Compound  Symmetry  Case  Method  Remark  Result
WRh3  P63/mmc  Sn substituting for W, 25% Sn  DFT-r2SCAN  -  unit cell dimension a 5.483 Å; unit-cell parameter c 4.387 Å; mean dopant–neighbour distance over the 12 closest atoms 2.752 Å; volume change per atom 1.685 %
MnAu3Al2  C2/m  Re substituting for Mn, 1 in 6  DFT-PBEsol  not the ground state  unit cell dimension a 4.375 Å; unit-cell parameter b 13.37 Å; unit-cell parameter c 6.505 Å; mean dopant–neighbour distance over the 14 closest atoms 2.902 Å; volume change per atom 0.785 %
trigonal TaW₃S₅Se₃  P3m1  -  r2SCAN+D3(BJ)  -  unit cell dimension a 3.253 Å; unit-cell parameter c 25.22 Å
orthorhombic Y₂PdAu₃Ga₄  C222  substitutional Sn impurity at the Ga site (Sn_Ga) (site 2 of 3), 1/12 substitution  DFT-r2SCAN  -  unit cell dimension a 5.986 Å; unit-cell parameter b 5.992 Å; unit-cell parameter c 10.88 Å; mean dopant–neighbour distance over the 4 closest atoms 2.736 Å; volume change per atom 1.496 %